Compound & Space group & Case & Theory & Remark & Result \\
\hline
tetragonal Fe2ErSi2(001) surface & I4/mmm & outermost layer half a layer of Er, subsurface Si & DFT-r2SCAN & - & outer atoms move out from slab middle (Er) -0.28 Å \\
trigonal Ca2SrSe3 & P-3m1 & hydrogen interstitial, in the growth that favours it most & r2SCAN+rVV10 with HSE06 band edges & - & formation energy with Fermi level in mid gap 2.09 eV \\
LaPS & Pnma & La vacancy, site 4c at 0.48 0.25 0.85 & r2SCAN with HSE06 band edges & further charges may be stable & unpaired electrons (charge -1) 0.00; unpaired electrons (charge -2) 1 \\
defect chalcopyrite Al2CdTe4 & I-4 & tellurium-site vacancy & r2SCAN+rVV10 with HSE06 band edges & - & transition level above valence band (+2/0) 0.74 eV; transition level below conduction band (+2/0) 1.83 eV; transition level above valence band (0/-1) 1.50 eV; transition level below conduction band (0/-1) 1.07 eV; transition level above valence band (-1/-2) 1.89 eV; transition level below conduction band (-1/-2) 0.69 eV \\